C18Nb13Yb6 (R-3, #148) | LDA | cell volume per atom 11.7 A^3/atom